{"compound": "monoclinic ScB₄Al₃N₈", "space_group": "No. 6", "method": "PBEsol", "atomic volume [A^3/atom]": 9}
{"compound": "monoclinic La₄C₂N₅", "space_group": "No. 12", "system": "in the La₄B₂N₅ lattice", "method": "PBEsol", "DOS within ~0.4 eV of E_F [states/eV per atom]": 0.289}
{"compound": "CoF₂", "system": "2D sheet", "method": "HSE06", "maximum local spin moment [Bohr magnetons]": 2.771}
{"compound": "Rb2Ni3S4", "space_group": "Fmmm", "method": "r2SCAN", "atomic volume [A^3/atom]": 22}
{"compound": "monoclinic NiAu", "space_group": "No. 12", "system": "ε_biax = -3% in the (100) plane", "method": "PBE", "DOS within ~0.2 eV of E_F [states/eV per atom]": 1.184, "spin polarization P close to the Fermi level [%]": -63.90, "maximum local spin moment [Bohr magnetons]": 0.479, "strain energy [meV/atom]": 26.27, "average in-plane stress (tensile positive) [GPa]": -10.59}
{"compound": "CsCl-type CsI", "method": "PBE", "crystal density [g/cc]": 4.236, "average distance from each atom to its closest neighbor [angstrom]": 4.044, "unit cell dimension a [angstrom]": 4.670, "avg. NN distance at the I site (8 neighbors) [angstrom]": 4.044, "lab value": "density = 4.51 g/cm³ (cubic, 298 K), a = 4.566 Å (single crystal)"}
{"compound": "orthorhombic Cs₂Nb₂I₃Br₃", "space_group": "No. 38", "system": "ε_biax = -0.5% in the (001) plane", "method": "LDA", "calculated minimum vertical band gap [eV]": 0.861}
{"compound": "monoclinic W₂Mo₂S₇Se", "space_group": "No. 6", "system": "under uniaxial strain of -3% in the [010] direction", "method": "PET-OMAD-S+D3(BJ) (machine-learned potential)", "strain energy [meV/atom]": 11.48, "uniaxial tensile stress (negative in compression) [GPa]": -7.444}